DFT results

With ωB97M-V//ωB97X-D3(BJ), we obtain for gaseous Mo(OH)4 a lowest-energy spin multiplicity of 3.
Calculations on the etch step (*NH)SiF2(CH3) + HF(g) + NH3(g) → *NH2 + NH3(g) + SiF3(CH3)(g) (HF breaking the last Si-N back bond, with NH3 as the proton's relay) on hydroxylated α-cristobalite SiO$_2$(101) (4.9 OH/nm², single silanols) (in-plane cell area of 1.63 nm²) with rev-vdW-DF2//r²SCAN+rVV10 (remark: r2SCAN+rVV10 missed its lab check on barriers; a better way to the gas may need less; a lower path may exist; a proton is already shared or passed in the adsorbed state) yield an overall energy barrier (largest increase from any state to a subsequent one, including desorption) of 1.28 eV.
Calculations on a surface Al atom (bonded to 3 N, and to C of the adsorbate; 1.8 Å below the adsorbate-free surface's top heavy atom) beside reacted InMe3 (split into C2H6In (on Al and F) and CH3 (on Al)) on AlN(0001), with three F for every four top Al atoms (coverage 1.00 per nm²) with HSE06 ΔSCF on r²SCAN+rVV10 geometries (remark: its lab check passed, but had no case like this; the slab has an unscreened polarization field; the slab's own field lowers the top's lines by roughly 0.55 eV against the substrate's; other products may be lower) yield a ΔE$_B$(Al 2p3/2) relative to the substrate line of 0.40 eV.
With HSE06, we obtain for a Bi-on-Sn substitution (BiSn) in tetragonal rutile SnO$_2$ (charge 0, spin 1/2, about D2h symmetry, nucleus: O with 2 Sn at 2.05 Å and 1 Bi at 2.18 Å, 2.18 Å from the atom with the most spin, mean of 4 alike) a smallest-magnitude principal value of the ¹⁷O hyperfine tensor of -55.1 MHz, an oxygen-17 hyperfine interaction tensor eigenvalue with the middle absolute value of -55.5 MHz, a ¹⁷O principal hyperfine coupling constant (largest in magnitude) of -111 MHz and a core spin-polarisation contribution to A$_{iso}$(¹⁷O) of 14.7 MHz.
Calculations on Pca2₁ ZrO$_2$ ((101) film, biaxial strain ε = -1%, uniform switching, spacer layer becoming polar and polar layer becoming spacer) with r²SCAN+rVV10 yield a mean anion displacement relative to the cations of 0.594 Å and a path-averaged effective charge of an anion of -1.98 e.
With r²SCAN+rVV10, we obtain for HCl-treated amorphous HfO$_2$ with 1.7 HCl/nm² adsorbed on a surface that started with 6.7 OH/nm² (cell area 1.20 nm²) (remark: a rebuilt layer, which a real surface needn't reach; from a provisional projection; one patch of a glass that a learned potential made) an initial-state average ICOHP of the back bonds to Hf left unbroken, for surface O that gains 1 added H neighbours of -4.53 eV and a ⟨ICOHP⟩ of intact O–Hf backbonds, after modification, surface O with 1 added H of -3.14 eV.
With r²SCAN ΔSCF on r²SCAN+rVV10 geometries, we obtain for a surface Al atom (bonded to 5 O, and to S of the adsorbate; 1.6 Å below the adsorbate-free surface's top heavy atom) beside reacted H2S (split into SH (on Al) and H (on O)) on hydroxylated (1-102) surface of α-Al$_2$O$_3$ with OH coverages of 4.1 nm⁻² (terminal) and 4.1 nm⁻² (bridging) (surface coverage 0.82 nm⁻²) (remark: its lab check passed, but had no case like this; other products may be lower) a ΔE$_B$(Al 2p3/2) relative to the substrate line of 0.21 eV, an initial-state Al 2p3/2 chemical shift referenced to the substrate signal of 0.25 eV and a final-state component of the Al 2p3/2 CLS (referenced to the substrate line) of -0.04 eV.
With r²SCAN on r²SCAN+rVV10 geometries, we obtain for intact adsorbed SiH2(NHtBu)2 on O-precovered Ru(0001) (0.25 ML, hcp sites, 2×2) (surface coverage 0.57 nm⁻²) (remark: at best metastable, as a reacted form is lower) a work function (WF) of the surface with the adsorbed species of 4.47 eV.
Calculations on an O atom (bonded to 1 In, 1 Ga and 1 Zn; 3.92 Å from the defect) at interstitial H (charge +1; as a hydroxyl; nearest metals Ga at 2.5 Å, In at 2.7 Å, Ga at 2.9 Å, In at 3.1 Å and Zn at 3.1 Å) in amorphous InGaZnO$_4$ cooled from the melt at 3 K/ps with r2SCAN (remark: such values missed their lab check; a learned potential made the glass) yield a ¹⁷O quadrupolar coupling constant C_Q of 4.96 MHz and an asymmetry parameter of the nuclear quadrupole interaction of 0.66.
With r²SCAN+rVV10, we obtain for a C atom (in CH3; bonded to 3 H, and to Si of the surface) of reacted AlMe2(OiPr) (split into C4H10AlO (on Ge and Si) and CH3 (on Si)) on clean p(2×2)-reconstructed Si$_{0.5}$Ge$_{0.5}$(100) surface with asymmetric dimers (surface coverage 0.82 nm⁻²) (remark: one random arrangement of the alloy; other products may be lower) a d_C-H of 1.09 Å, a d(C–Si_surf) of 1.89 Å and a height along the surface normal, measured from the adsorbate-free slab's topmost heavy atom of 1.3 Å.
With rev-vdW-DF2, we obtain for the band of the S-H stretch of hydrogen-bonded SH2 bonded to Zn (the lower in wavenumber of 2 such; one mode per cell) on zinc-blende ZnS(110), with one H2S for each top Zn, a third of them split into SH and H (1.2 nm² cell) (remark: not checked against measurements) an infrared intensity per cell for polarization perpendicular to the surface of 0.1 km/mol.
With r2SCAN, we obtain for an O atom (bonded to 2 In and 2 Zn; 2.86 Å from the defect) at an O vacancy (charge 0; the missing O was bonded to 1 In and 2 Ga; nearest metals Ga at 1.5 Å, Ga at 1.6 Å, In at 2.3 Å, Zn at 2.9 Å and Zn at 2.9 Å) in In-Ga-Zn oxide (amorphous, 1:2:1 metal atomic ratio) (remark: such values missed their lab check; a learned potential made the glass; the sign means little, as η is near 1) a ¹⁷O quadrupolar coupling constant C_Q of -2.09 MHz and an asymmetry parameter of the nuclear quadrupole interaction of 0.93.
Calculations on Os on Ta's site at the 1/2⟨111⟩ 71° mixed dislocation in Ta (Im-3m) (Burgers vector 1/2⟨111⟩, line along ⟨111⟩, glide plane (110), one defect per 8.5 Å of line) with PBEsol yield a shortest interatomic distance to Os at the core of 2.52 Å, a Loewdin partial charge of the osmium atom at the dislocation core of 0.24 e, a distance r from the core center, most stable site of 1.4 Å and an excess Voronoi volume of its most stable site in the clean dislocation core of -4.4 %.
With HSE06 on r²SCAN+rVV10 geometries, we obtain for Al,V-codoped polar orthorhombic ZrO$_2$ (Pca2₁) with 3.12% Al and 3.12% V on the cation sites (zero stress, single Zr$_{30}$AlVO$_{64}$ SQS cell, homogeneous polarization switching with polar and spacer layers interchanged) a calculated E$_{gap}$ (at the transition state) of 3.5 eV.
With optB88-vdW//rev-vdW-DF2, we obtain for the reaction N(CH3)2* → CH3NCH2* + H* on Co/Si-terminated CoSi2(110) (remark: the same calculation in rev-vdW-DF2 missed its lab check) an E$_a$ from the adsorbed reactant of 1.27 eV.
With ωB97X-D3(BJ), we obtain for the homogeneous gas reaction WBr5 + GeH2 → W(GeH2Br)Br4 (bond insertion) (remark: the bond is only partly broken in the product) a distance in the product between the formerly bonded W and Br atoms of 2.76 Å, a MBO(W···Br) for the cleaved bond in the product of 0.44, a length of the newly formed W–Ge bond in the product of 2.55 Å, a W–Ge Mayer bond order in the product (new bond) of 0.84, a length of the newly formed Ge–Br bond in the product of 2.36 Å and a Ge–Br Mayer bond order in the product (new bond) of 0.81.
Calculations on the reaction Ga(CH3)3(g) + NH2* → NH(Ga(CH3)2)* + CH4(g) (exchange with a surface group; the two bonds swap partners) at a surface In atom on otherwise hydrogen-covered InN(0001) surface (0.75 ML H coverage, H on an adjacent In, 1.30 nm² surface cell) with rev-vdW-DF2//r²SCAN+rVV10 (remark: not checked against measurements; other bonds change too; the surface rearranged as it relaxed) yield an overall reaction energy, from separated reactants to separated products of -0.60 eV, a reaction energy from separated reactants to adsorbed products, before desorption of -0.72 eV and an energy needed to release the adsorbed product into the gas phase of 0.11 eV.
Calculations on Se on Zn's site in zinc-blende ZnSe (F-43m) (net spin 0 μB at charge +2 and 1 μB at charge +1) with DD-r²SCAN yield an E(2+/1+) - E$_{VBM}$ of 0.28 eV and an E$_{CBM}$ - E(2+/1+) of 2.53 eV.
Calculations on a freestanding (001)-oriented monoclinic ZrO$_2$ (P21/c) thin film with a thickness of 6 cation layers (2×1 lateral cell (54 Å²), no adsorbates, 1 substitutional Hf at Zr sites, dopants in cation layer 1 from the surface) with r²SCAN+rVV10 (remark: not checked against measurements) yield a solution energy (taking up monoclinic HfO2 and giving off monoclinic ZrO2) of 0.094 eV per Hf and a doping-induced change in the vacuum level difference (dopant-side surface minus opposite surface) of 0.04 eV.
With LC-ωPBE-D3(BJ)/SMD//B3LYP-D4, we obtain for the aqueous Ge(OH)-OGeOH + HF$_2$⁻ reaction (Ge–O cleavage, GeO cluster model) (1 M etchant, 3 more waters treated explicitly, associative channel) (remark: this method missed its lab check) a Gibbs energy of activation at 25 °C taken as the largest increase from the reactants or any preceding minimum on or off the reaction path of 55.2 kJ mol⁻¹ and a log10 of the Eyring rate constant per bond (s⁻¹) at 25 °C and 1 M etchant of 3.1.
Calculations on the reaction Rh(acac)(cod)* → Rh(cyclo[CH2CH2CHCHCH2CHCHCH])(acac)* + H* on Rh(211) precovered with 5.6 Al per nm² (1.78 nm² cell, acac: acetylacetonate, cod: 1,5-cyclooctadiene) with optB88-vdW//rev-vdW-DF2 (remark: the same calculation in rev-vdW-DF2 missed its lab check on clean surfaces' barriers; the clean surface was searched harder than the layer; it binds differently on the clean surface) yield a change in transition-state energy from the clean surface, with both energies relative to the gas of 1.06 eV.
Calculations on a surface Mo atom (bonded to 2 O and 10 Mo, and to O of the adsorbate; 1.1 Å below the adsorbate-free surface's top heavy atom) beside intact adsorbed MoOCl4 on Mo(110)-(2×1) with 0.5 ML of O in threefold hollow sites (surface coverage 0.89 nm⁻²) with r²SCAN on r²SCAN+rVV10 geometries (remark: partly dissociated, with a bond stretched by over 18%; at best metastable, as a reacted form is lower) yield a ground-state QTAIM charge of Mo of 0.85 e and a QTAIM charge of Mo in the presence of the core hole, including the hole's charge of 0.39 e.
Calculations on Si dangling bond back-bonded to two Si and one O near the HfO$_2$/Si(001) interface (0.4 Å into the Si from interface 1, the upper (001) face of Si against HfO2, total charge 0, reaction: Si-H → H in one of that atom's back bonds) with RPBE (remark: one path at one site in one model; the same calculation in HSE06 missed its lab check) yield a forward energy barrier of 1.71 eV, an energy of the transition state relative to the final state of 0.03 eV and a ΔE$_{rxn}$ of 1.68 eV.
With r2SCAN, we obtain for the As–Si complex (AsB–SiB) in cubic BAs (#216) (charge state -1) (remark: such values missed their lab check; one k-point can split like atoms by about 0.3 eV) an initial-state As 3d core-level binding energy shift relative to the pristine crystal for an atom 3.9 Å from the defect center of -1.21 eV.
Calculations on Ge-Ge oxidation in Ge(GeH$_3$)(SiH$_3$)(OH)-GeH$_3$ (SiGe model cluster) by H$_2$O$_2$(aq) (one-step oxidation pathway at c$_{etchant}$ = 1 M, model with 3 additional explicit H₂O) with ωB97M-V/C-PCM//B3LYP-D4 (remark: this method missed its lab check; a lower path may exist; ωB97M-V's barriers for Ge and SiGe are far above those from measured etch rates) yield a Gibbs energy of activation at 25 °C taken as the largest increase from the reactants or any preceding minimum of 153.5 kJ mol⁻¹ and a log10 of the Eyring rate constant per bond (s⁻¹) at 25 °C and 1 M etchant of -14.1.
With HSE06 on r²SCAN geometries, we obtain for the recoil ejection of SiI from the surface of H-terminated Si(100)-(2×1) (initially one H per dimer atom) with 6.8 H atoms per nm² replaced by I (T = 0 K, supercell area 1.18 nm², outward normal recoil of the whole SiI species, with its Si atom 2.45 Å deeper than the topmost atom and 3 Si–Si bonds to the surface) (remark: the same calculation in r2SCAN missed its lab check on differences between elements' cohesive energies) an energy cost of removing a neutral SiI group with both fragment and surface held rigid of 5.96 eV.
With r2SCAN, we obtain for Au substituting for Ga at the As core of the Lomer edge dislocation in gallium arsenide (GaAs) (#216) (Burgers vector 1/2⟨110⟩, line along ⟨110⟩, glide plane (001), core structure: 5/7 ring, one defect per 16.0 Å of line) (remark: this method missed its lab check in Si; includes the potential of a charged line, which depends on the cell; the crystal between the cell's cores is strongly sheared) a defect–dislocation binding energy for q = -2, positive for attraction of 1.76 eV.
Calculations on the C_Si defect near the polar-face SiO$_2$/4H-SiC interface (interface 1, 4H-SiC (0001) (Si face)/amorphous SiO$_2$, d = 2.1 Å into the SiO$_2$, site bonded to 4 O atoms) with HSE06 (remark: one site in one model; one charge is only metastable; includes a wider rearrangement of the stack; this method missed its lab check) yield an E(+1/0) − E$_V$ in terms of the 4H-SiC valence band edge of -1.37 eV, a thermodynamic charge-transition level ε(+1/0) below the conduction-band minimum of 4H-SiC of 4.50 eV, a thermodynamic charge-state transition energy (+1/0) measured from the valence band top of amorphous SiO$_2$ of 0.90 eV and a thermodynamic transition level (+1/0), energy below the conduction band minimum of amorphous SiO$_2$ of 6.58 eV.
With PBEsol ΔSCF on r²SCAN geometries, we obtain for the Zr–H complex (Zr$_\text{Y}$–H$_\text{i}$) in cubic Y$_2$O$_3$ (#206) (charge 0, on the Y site with 6 O at 2.28 Å, atom: Y with 6 O at 2.23 to 2.43 Å and 1 H at 2.28 Å, 2.3 Å from the defect) (remark: such values missed their lab check, which had only other elements) an Y 3d BE shift referenced to the same crystallographic site in the pristine host of 0.03 eV and a ΔE$_B$(Y 3d) relative to the perfect-crystal Y site average of 0.01 eV.
Calculations on a CuInP2S6-type monolayer of AgSbP2S6 (in a form with no polar shift, on the polar form's lattice) with LDA (remark: not checked against measurements) yield an E$_{rel}$ (reference: polar phase) of 14.93 meV per 10-atom cell.
With r2SCAN, we obtain for aluminum arsenide (AlAs) (#216) ((111)[11-2] shear superimposed on a constant hydrostatic tensile stress of 2 GPa, other stress components relaxed, stress and strain relative to the hydrostatic state) a relative change in shear-plane spacing at 42% shear strain of -2.2 %, a relative change in shear-plane spacing at 45.5% shear strain of -2.7 %, a relative change in shear-plane spacing at 49% shear strain of -3.3 % and a relative change in shear-plane spacing at 52.5% shear strain of -3.7 %.
Calculations on La,V-codoped polar orthorhombic HfO$_2$ (Pca2₁) with 6.25% La and 6.25% V on the cation sites (fully relaxed, single Hf$_{28}$La$_2$V$_2$O$_{64}$ SQS) with LDA (remark: not checked against measurements; uncertain, as one strain is very soft) yield a Hill bulk modulus, B$_H$ of 200 GPa and a Hill shear modulus, G$_H$ of 91 GPa.